compound & symmetry & system & theory & remark & result \\
\hline
layered hexagonal GaN co-doped with 8.33 cat% Ca and 8.33 cat% Sn, held flat & - & fully relaxed Ga$_{40}$Ca$_{4}$Sn$_{4}$N$_{48}$ supercell, one special quasi-random structure & DFT (LDA) & not checked against measurements & total energy difference with respect to the wurtzite phase 378.9 meV per formula unit \\
beta-Ga2O3 & C2/m & Be on Ga's site next to Cl on O's site, charge 0, on the Ga site with 4 O at 1.84 to 1.87 Å and the O site with 3 Ga at 1.84 to 1.94 Å, atom: Be with 3 O at 1.59 to 1.63 Å and 1 Cl at 2.21 Å, part of the defect & DFT-r2SCAN & - & ground-state q$_{Bader}$(Be) 1.73 e \\
α-cristobalite SiO2(101) with 4.9 single silanols per nm² & - & band of the Si-O stretch of OH bonded to Si (mixed with the bend of OH bonded to Si; motion of the slab's own bonds; 5 modes per cell) at the reacting site after the step Hf-O-H* + AlMe3 → Hf-O-AlMe2* + CH4 (earlier: HfCl4 binds at O-H and loses Cl as HCl, then H2O replaces the grafted group's Cl with OH, releasing HCl (three times)), 1.6 nm² cell & rev-vdW-DF2 & the product may have lower forms & average length of the stretching bonds 1.630 Å \\
cubic yttrium(III) oxide & Ia$\bar{3}$ & tin dopant on an yttrium site, charge -2, spin 1/2, on the Y site with 6 O at a mean 2.28 Å, about C3 symmetry, nucleus: O with 4 Y at 2.25 to 2.32 Å, 5.57 Å from the atom with the most spin, mean of 3 alike & DFT-HSE06 & this charge is never the stable one & ¹⁷O principal hyperfine coupling constant (smallest in magnitude) -1.82 MHz; oxygen-17 hyperfine interaction tensor eigenvalue with the middle absolute value -1.83 MHz; oxygen-17 hyperfine interaction tensor eigenvalue farthest from zero -3.07 MHz; core contribution to the ¹⁷O Fermi contact term 0.24 MHz \\
the reaction H2O* + O* → 2 OH* on Ir(111) precovered with 9.7 O per nm² & - & 1.03 nm² cell & r2SCAN+rVV10//rev-vdW-DF2 & the same calculation in rev-vdW-DF2 missed its lab check on clean surfaces' barriers; the layer rearranges into a higher form than its reference, and a lower one may exist; the search may have missed a lower arrangement of the layer & activation energy E$_{a}$ (reference: reactants adsorbed separately) 0.28 eV; reverse reaction barrier with respect to separately adsorbed products 0.03 eV; coverage-induced shift of the transition-state energy from its clean-surface value, both relative to the gas phase 1.23 eV \\
the reaction Mo(NH2)(PF3)* → Mo(PF3)* + NH2* on Mo/N-terminated β-Mo2N(001) & - & - & RPBE//rev-vdW-DF2 & only an estimate, as no saddle converged; the top lies below the separated reactants or products & forward activation barrier from the adsorbed reactant 0.39 eV \\
ditungsten nitride & I4$_{1}$/amd & free-standing 0.39 nm thick (001) film, thickness 6 atomic layers, W-terminated on both sides and cleaved 0.14 Å above the next N plane, T = 300 K, transport along the less conducting of the in-plane <100> axes & PBEsol + non-self-consistent spin-orbit coupling on rescaled r2SCAN geometries & not checked against measurements & ballistic conductance per unit width G/W 1.76 G₀/nm; ballistic conductance normalised to cross-sectional area 0.348 ×10¹⁵ S/m²; ballistic conductance per area normalized to the bulk value 0.391; conductivity relative to bulk at the same constant relaxation time 0.210 \\
lone Cu adatom on the Ni-alloyed Al(111) surface, with Ni in 25% of top-layer sites & - & - & DFT-PBEsol & not checked against measurements; a lower route may have been missed; the adatom is metastable, as it's lower once it enters or rearranges the surface; the clean slab's structure differs between functionals; the added element's arrangement is assumed & lowest-barrier direction's hop activation energy 1.566 eV; activation energy for adatom hopping in the second easiest direction 1.643 eV; exchange diffusion barrier with a surface atom 1.246 eV \\
tantalum heminitride & P$\bar{3}$1m & vacancy-mediated osmium diffusion, Ta sublattice, paired with V_Ta, rich limits at the elemental references or the onset of spontaneous vacancy formation, other compounds not considered & optB86b-vdW on r2SCAN geometries & the same calculation in r2SCAN missed its lab check; diffusion in real samples may be far faster & Ta-rich activation energy for diffusion via equilibrium vacancies 5.41 eV; N-rich activation energy for diffusion via equilibrium vacancies 3.86 eV \\
outward N diffusion at Mo(111) & - & N coverage 9.7 atoms/nm² (5 per cell), most weakly bound atom moving from its most stable subsurface site (depth ≤ 2.15 Å) to its most stable surface site, the rest staying adsorbed & r2SCAN+rVV10 on rescaled rev-vdW-DF2 geometries & not checked against measurements; the layer reconstructs the surface, and other reconstructions may be lower; metastable, as a structure with one of the layer's atoms under the surface lies lower; a whole plane shifted sideways, so it may depend on the slab's size; the saddle leads to a state with another adatom moved & overall energy barrier without zero-point correction 1.28 eV \\
zinc monoxide & P6$_{3}$mc & Zn vacancy at the perfect basal screw dislocation, Burgers vector 1/3⟨11-20⟩, line along ⟨11-20⟩, core structure: shuffle set, in the middle of a six-membered ring, one defect per 12.9 Å of line & DFT-r2SCAN & not checked against measurements & core-site defect level (0/-1) above bulk E$_{v}$ 0.18 eV; core-site defect level (-1/-2) above bulk E$_{v}$ 0.53 eV; ε(0/-1) − E$_{VBM}$ in the bulk 0.17 eV; ε(-1/-2) − E$_{VBM}$ in the bulk 0.57 eV \\
Ni_ad on free-standing ML 2H-WTe$_{2}$ & - & - & rev-vdW-DF2 & the same atoms are lower as another defect; not checked against measurements & binding energy of the free neutral atom to the sheet (positive if bound) 2.98 eV \\
hexagonal lanthanum(III) oxide & - & germanium dopant on a lanthanum site complexed with a germanium dopant on a lanthanum site, charge +1, spin 1/2, about C1 symmetry, nucleus: Ge with 4 O at 1.75 to 1.79 Å, part of the defect, 3.76 Å from the atom with the most spin & r2SCAN on HSE06 geometries & this charge is never the stable one; the isotropic part lacks core polarization & ⁷³Ge isotropic HF parameter a -0.55 MHz; b(⁷³Ge) (hyperfine tensor with A∥ = a + 2b) -0.16 MHz \\
zircon-type hafnium(IV) silicate & - & scandium dopant on a hafnium site, charge 0, spin 1/2, about C1 symmetry, nucleus: Sc with 8 O at 2.08 to 2.71 Å, part of the defect, 2.71 Å from the atom with the most spin & DFT-HSE06 & a lower, rearranged state exists & net spin within the atom's Voronoi cell -0.002 electrons; site-projected net spin of s character (PAW sphere) -0.001 electrons; p contribution to the site's PAW-sphere spin magnetisation -0.001 electrons; N$_{d}$↑ − N$_{d}$↓ in the atom's PAW sphere -0.002 electrons \\
hydrogen-doped anatase TiO$_{2}$ (I41/amd), 3.12% O-site substitution, 1.8×10²¹ cm⁻³ & - & neutral dopants in a periodic supercell, undoped r2SCAN lattice parameters, without SOC & HSE06 on r2SCAN geometries & this method missed its lab check & calculated shift in bandgap energy from the undoped to the doped crystal (host-like band edges) 0.027 eV \\
4H-carborundum & - & boron dopant on a carbon site complexed with a boron dopant on a silicon site, 4H polytype, charge 0, Cs symmetry, local vibrational mode: the 2nd highest of 2, mostly of atoms other than the defect's B and B, in a phonon gap & PBEsol at r2SCAN's lattice & its lab check passed, but had no case like this & ν$_{harm}$ 654 cm-1 \\